Within r2SCAN+rVV10, SiC [P-6m2] (-1% uniaxial strain along [1-100]) is found to have a lowest optical phonon at the zone centre (negative if imaginary) of 61.31 cm⁻¹.
As2 B1 Ga1 [R3m] was studied in PET-MAD-S 1.6 (machine-learned potential), where its lowest optical phonon at the zone centre (negative if imaginary) equals 92.43 cm⁻¹.
Cd1 Ge1 Pb1 S4 [I-4] was studied in PET-MAD-S 1.6 (machine-learned potential), where its lowest optical phonon at the zone centre (negative if imaginary) equals 40.77 cm⁻¹.
zincblende GaAs [F-43m] (-2% biaxial strain in the (001) plane) was studied in MACE-MPA-0 (machine-learned potential), where its lowest optical phonon at the zone centre (negative if imaginary) equals 251.4 cm⁻¹.
Within PBEsol, H1 Ni1 [P4_2/mmc] is found to have a lowest optical phonon at the zone centre (negative if imaginary) of 82.59 cm⁻¹.
ordered Cd0.8Hg0.2Te [Imm2] was studied in LDA, where its lowest optical phonon at the zone centre (negative if imaginary) equals 21.46 cm⁻¹.
Within PET-OMat-S (machine-learned potential), Ge3 Se1 Te2 [C2/m] is found to have a lowest optical phonon at the zone centre (negative if imaginary) of -99.41 cm⁻¹.
Au1 Br1 [P4_2/ncm] (-1.6% biaxial strain in the (001) plane) was studied in PBE+D3(BJ), where its lowest optical phonon at the zone centre (negative if imaginary) equals 21.34 cm⁻¹, its mean electronic relative permittivity equals 6.624 and its long-wavelength refractive index (mean over directions) equals 2.574.